First-principles data

According to r²SCAN+rVV10, tetragonal KSr₃N₈ in P4/nmm, tetragonal has an E_f of -0.60 eV atom⁻¹. At the DFT-r2SCAN level, a neutral Ag vacancy in RbAgCuTaS4 in Ama2 (Ag-rich) shows a defect formation energy of 1.06 eV. At the RPBE level, the (010) face of monoclinic K₁₂Zn₆OTe₁₁ in Cm, monoclinic (remark: relaxed again to a volume 13% larger than its try's) shows a ΔE_H (RPBE) of -0.63 eV. At the DFT-r2SCAN level, the (101) face of monoclinic Ba₃SrGe₂ in P2₁/m, monoclinic (remark: perhaps lowered by a distortion) shows a specific surface energy of 0.54 J/m2. According to DFT-r2SCAN, a dilute Cu solute in Ta2WC3 in P-6m2 has a Cu solution enthalpy of 3.04 eV, a solution energy of Cu referenced to its chemical potential at saturation of 3.04 eV, a V(cell with one Cu solute) − V(pristine cell) of -1.5 Å^3 and a heat of solution at saturation minus that from the element of 0.00 eV. At the DFT-r2SCAN level, monoclinic FeAs₃ in P2₁/c, monoclinic shows a K_0 of 70 GPa. At the DFT-r2SCAN level, monoclinic IrPt₃Ge₄ in P2₁/m, monoclinic shows an E_f of -0.46 eV atom⁻¹. At the DFT-HSE06 level, trigonal Ba₂La₂O₅ in P-3m1, trigonal shows a computed minimum direct band gap of 4.07 eV. According to DFT-r2SCAN, tetragonal Ba₃ScPt₂Zn₂O₃ in P4/mmm, tetragonal (remark: with spin-orbit coupling) has an energy above the convex hull of competing phases of 75 meV atom⁻¹. At the r²SCAN+U level, triclinic NaGdZn₆Ni₁₂O₃₂ in P1, triclinic (remark: the magnetic order is undecided) shows a maximum local magnetic moment of 6.80 μ_B, a saturation magnetic polarisation J_s of 0.16 T and an E(lowest non-FM order) − E(FM) of 0.0 meV per magnetic atom. At the DFT-r2SCAN level, tetragonal KCuP₂S₆ in I4/mcm, tetragonal shows an E_f of -0.51 eV atom⁻¹. According to DFT-PBEsol, hexagonal Ta₄Mo₃PtC₂N₄ in P-6m2, hexagonal has a cell volume per atom of 11.2 Å³ per atom. At the DFT-r2SCAN level, a neutral vacant Ir site in cubic Ir₁₅Ga₁₆ in Fm-3m, cubic shows a total magnetic moment difference (cell with one vacancy minus perfect cell) of 0.00 μ_B. At the r²SCAN+rVV10 level, monoclinic CdZnGa₃As₃Se₂ in C2, monoclinic shows an E_f of -0.55 eV atom⁻¹. At the DFT-r2SCAN level, orthorhombic ZnGa₂GeAsP₃ in Cmc2₁, orthorhombic shows a ρ of 4.47 g/cm^3, an energy above the convex hull of competing phases of 9 meV atom⁻¹ and a cohesive energy E_c of 3.39 eV atom⁻¹. At the DFT-HSE06 level, orthorhombic DyIn₃O₆ in Pcca, orthorhombic (remark: 4f levels left out) shows a computed bandgap of 3.12 eV.